First-principles data

r2SCAN run on hcp-Ru STGB (11-23)[1-100] with Cr solute, most stable site, one solute atom per 0.83 nm² finished: d_min(Cr-Ru) at the Cr solute = 2.65 Å, Bader charge of the Cr solute = 0.88 e, magnetic moment of the Cr solute (Hirshfeld) = 2.82 Bohr magnetons, V_Voronoi of the Cr solute = 15.5 Å³